| Crystal | Space group | Case | Functional | Remark | Electron effective mass m* [m_0] |
|---|---|---|---|---|---|
| InGaAl2BP5 | Cm | - | vdW-DF2 | - | 0.38 |
| tetragonal N1 O2 Pb1 Ta1 | No. 123 | - | DFT (PBEsol) | doubtful | 0.45 |
| rhombohedral Cd2 Mg1 Te4 Zn1 | No. 160 | -2.25% biaxial strain in the (0001) plane | DFT (PBEsol) | - | 0.09 |
| tetragonal Cr1 O8 Si1 Y2 | No. 82 | - | DFT (PBEsol) | - | 3.20 |